DFT results

Crystal & Symmetry & System & Theory & Remark & Result & lab value \\
\hline
NiZr$_2$ & I4/mcm, No. 140 & - & PBE & - & density of electronic states g(E) within roughly 0.4 eV on either side of the Fermi level 1.038 states/eV per atom & - \\
Al$_2$O$_3$ & R3m, No. 160 & (11$\bar{2}$0) surface plane, t$_{film}$ = 9.1 Å & PBE & - & ionisation energy 6.6 eV & - \\
zinc-blende ZnS & F$\bar{4}$3m, No. 216 & bromine incorporated on the sulfur sublattice (BrS), on 1 of 16 sublattice sites & r2SCAN & doubtful & substitutional energy 2.4 eV & - \\
ordered AlTa$_{0.75}$Nb$_{0.25}$O$_4$ & Immm, No. 71 & - & mBJ & - & hole effective mass (harmonic mean over directions) 1.878 m_0 & - \\
ordered Cd$_{0.2}$Hg$_{0.2}$Zn$_{0.6}$S & R3m, No. 160 & - & PET-OMat-S (machine-learned potential) & - & bulk modulus 59 GPa & - \\
MgZn2Te3 & Pmm2 & neutral Zn vacancy (site 2 of 3), 24-atom cell, from the pure elements & PBEsol & doubtful: it includes the strain energy of another functional's geometry & E$_{form}$ 2.6 eV & - \\
ordered NaBr$_{0.5}$Cl$_{0.5}$ & P4/mmm, No. 123 & neutral chlorine antisite on the bromine site (ClBr), 32-atom supercell, referenced to the pure elements & PW91 & - & E$_{form}$ -0.4 eV & - \\
V$_2$Nb$_4$C$_3$ & C2/m, No. 12 & tungsten incorporated on the vanadium sublattice (W$_{\mathrm{V}}$), 12.5% W doping & r²SCAN+D3(BJ)-ATM+SOC & - & density of electronic states g(E) within roughly 0.4 eV on either side of the Fermi level 0.475 states/eV per atom & - \\
sinoite (Si$_2$N$_2$O) & - & (010) surface plane, t$_{film}$ = 11.0 Å & HSE06 & - & calculated E$_g$^dir 4.737 eV & - \\
ordered In$_{0.5}$Al$_{0.5}$P & Pmn2$_1$, No. 31 & (100) surface plane, t$_{film}$ = 6.0 Å & HSE06@PBE & - & calculated bandgap 1.9 eV & In0.5Al0.5P (alloy, F-43m): smallest direct gap = 2.61 eV (film, 6e+17 carriers per cm³, p-type cladding layer in laser structure, photoreflectance) \\
WMoS4 & Cm & - & PBE+D3(BJ) & - & formation enthalpy -1.0 eV/atom & - \\
Hf3Nb3Al2C4 & P-3m1 & Si substituting for C (next to 6 Nb), 1 in 12 & WC & - & density of electronic states g(E) within roughly 0.4 eV on either side of the Fermi level 0.323 states/eV per atom & - \\